Simulation summary

the step AlCl3* → AlCl2* + Cl* on Cp-precovered NiAl(110) (Al/Ni termination, 3.7 Cp nm⁻²) (1.64 nm² cell) was studied in optB88-vdW//rev-vdW-DF2 (remark: the same calculation in rev-vdW-DF2 missed its lab check on clean surfaces' barriers; an adsorbed state may be short-lived; the saddle has no imaginary mode on a rigid slab), where its activation barrier from the adsorbed reactant equals 1.31 eV.
the reaction Al(N(CH3)2)I* → Al(N(CH3)2)* + I* on Al/Cu-terminated θ-CuAl2(101) was studied in r2SCAN+rVV10//rev-vdW-DF2 (remark: the same calculation in rev-vdW-DF2 missed its lab check; the surface itself rearranges), where its activation barrier from the adsorbed reactant equals 0.41 eV.